Computed values

PET-MAD-S 1.6 (machine-learned potential) predicts that In-site Sn in ZnIn2 (space group Fm-3m) (1 in 16) has a substitution energy of 0.28 eV.
DFT (PBEsol) predicts that Cu-site Li in CuAuSn (space group I4/mmm) (1 in 10) has a substitution energy of -0.96 eV.
HSE06 hybrid DFT predicts that Br substituting for S (site 2 of 3) in Y3CuSiS7 (space group P63) (1 in 14) has a substitution energy of 1.98 eV.
rev-vdW-DF2 predicts that Cu-site Mg in CuInTe2 (space group Pmn21) (1 in 8) (remark: doubtful: it includes the strain energy of another functional's geometry) has a substitution energy of -0.95 eV.
PET-OMAD-S+D3(BJ) (machine-learned potential) gives Ga-site Sn (site 2 of 2) in ordered Sc0.625Ga0.375N (space group P2/m) (1 in 6) a substitution energy of 0.93 eV.
PET-OMat-S (machine-learned potential) gives Ni-site Mg in CaNiN (space group P42/mmc) (1 in 8) a substitution energy of 0.71 eV.
LAK gives Bi substituting for Cd in CdB2GeO6 (space group R-3) (1 in 4) (remark: doubtful: it includes the strain energy of another functional's geometry) a substitution energy of 3.32 eV.
MACE-MPA-0 (machine-learned potential) predicts that Ti-site Zr in TiAl2 (space group Cmmm) (1 in 12) has a substitution energy of -0.11 eV.
BEEF-vdW predicts that Si-site Ni in orthorhombic Cu2ZnSiSe4 (1 in 4) (remark: doubtful: it includes the strain energy of another functional's geometry) has a substitution energy of 1.16 eV.
PET-MAD-S 1.6 (machine-learned potential) predicts that Sc-site Zr in C14 Laves phase ScTc2 (space group P63/mmc) (1 in 12) has a substitution energy of -0.09 eV.
r2SCAN meta-GGA gives Ni-site Cu in K2PdNiH6 (space group P-3m1) (1 in 6) a substitution energy of 0.93 eV.
DFT (PBEsol) gives Lu-site Zr in LiLuPdGe (space group F-43m) (1 in 8) (remark: doubtful) a substitution energy of 0.73 eV.
vdW-DF2 predicts that Cl substituting for S (site 5 of 5) in Sn4S5SeTe2 (space group Pm) (1 in 10) (remark: doubtful: it includes the strain energy of another functional's geometry) has a substitution energy of -1.01 eV.
DFT-LDA gives Ba-site Ca in Ba2ZnSn (space group Fm-3m) (1 in 16) (remark: doubtful: it includes the strain energy of another functional's geometry) a substitution energy of -0.01 eV.
MS-PBEl gives Mo-site W in TaNbMoCr (space group F-43m) (1 in 8) (remark: doubtful: it includes the strain energy of another functional's geometry) a substitution energy of 0.18 eV.
DFT (PBEsol) gives In-site Hg (14-fold site) in LaY2In3 (space group P4/mmm) (1 in 12) a substitution energy of -0.12 eV.
PET-OMat-S (machine-learned potential) gives Rh-site Ni in RhCo4Al5 (space group P4/mmm) (1 in 4) a substitution energy of 0.90 eV.
DFT (PBEsol) gives P-site Ge (next to 4 In) in InGaPAs (space group P-4m2) (1 in 8) a substitution energy of 1.20 eV.
r²SCAN+rVV10+SOC gives Pb substituting for Al in BaZn3Al4 (space group P4/mmm) (1 in 16) a substitution energy of 0.36 eV.
r2SCAN meta-GGA gives O-site P (next to 2 Ca and 3 Ti) in CaTi2O4 (space group Cmcm) (1 in 24) a substitution energy of 6.76 eV.
DFT (PBEsol) gives Fe-site Re in B2 FeSi (1 in 16) a substitution energy of 1.27 eV.
DFT-LDA gives Si substituting for Sn in Mg2SnGeN4 (space group Pmn21) (1 in 4) (remark: doubtful: it includes the strain energy of another functional's geometry) a substitution energy of -2.79 eV.
HSE06 hybrid DFT gives Zr-site Na (next to 8 In and 4 Zr) in Zr4AuIn3 (space group P4/mmm) (1 in 16) a substitution energy of 1.18 eV.
SG4 predicts that Al-site Pb (site 2 of 3) in ordered Ga0.25Al0.75As (space group P3m1) (1 in 12) has a substitution energy of 1.87 eV.
DFT (PBEsol) gives Sr-site K (9-fold site) in Ruddlesden–Popper Sr3V2O7 (1 in 12) (remark: doubtful) a substitution energy of 2.51 eV.
DFT (PBEsol) predicts that vanadium-site Pd in L12 VCo3 (1 in 8) has a substitution energy of 2.55 eV.
HSE06 hybrid DFT predicts that Sr-site Ca in CrB-type SrGe (1 in 16) has a substitution energy of 0.04 eV.
HSE06 hybrid DFT predicts that Se-site P (site 1 of 4) in HgZn4SSe4 (space group R3m) (1 in 12) (remark: doubtful: it includes the strain energy of another functional's geometry) has a substitution energy of 2.34 eV.
SevenNet-0 (machine-learned potential) predicts that S-site P (site 6 of 6) in NbSnS3Se (space group P3m1) (1 in 18) (remark: doubtful: it includes the strain energy of another functional's geometry) has a substitution energy of 0.74 eV.
r²SCAN+SOC predicts that Pb substituting for In in Mg2AuIn (space group P4/mmm) (1 in 8) has a substitution energy of 0.29 eV.
PET-OMat-S (machine-learned potential) gives Au-site Pt in L12 AuCu3 (1 in 8) a substitution energy of -0.47 eV.
PET-OMat-S+D3(BJ) (machine-learned potential) predicts that Sr-site Na in SrBi2O4 (space group C2/m) (1 in 4) has a substitution energy of 4.44 eV.